formula & space group & method & average volume per atom [Å^3/atom] \\
\hline
monoclinic InAu₁₁Sr & C2/m & r²SCAN & 20 \\